1. BaNi2Sb2 in C2/m: r2SCAN ω_p 3.62 eV, rms Fermi velocity ⟨v_F²⟩^(1/2) 4.25 ×10⁵ m/s, resistivity–mean free path product (ρλ) 16.6 ×10⁻¹⁶ Ω m², ħω_p,min 2.98 eV, highest plasma frequency ω_p in any direction 4.10 eV, ρ × λ (best axis) 13.2 ×10⁻¹⁶ Ω m²
2. monoclinic I2 Ni1 Te1 in P2₁/m: r²SCAN+U+rVV10 maximum spin moment within an atomic sphere 1.34 μB
3. Li2EuSiSe4 in I-42m: r2SCAN energy above the ground-state hull 4 meV atom⁻¹, cohesive energy per atom 3.88 eV atom⁻¹, density ρ 4.55 g/cm^3
4. monoclinic Ac1 C1 Cl1 N2 in P2₁/m: r2SCAN energy above the ground-state hull 0.0 meV atom⁻¹, cohesive energy per atom 5.92 eV atom⁻¹, density ρ 5.78 g/cm^3, DFT+SOC formation energy -1.513 eV atom⁻¹